Computed values

* monoclinic Lu$_2$AlSn$_3$O$_6$ in No. 12: MACE-MPA-0 (machine-learned potential) bulk modulus 112 GPa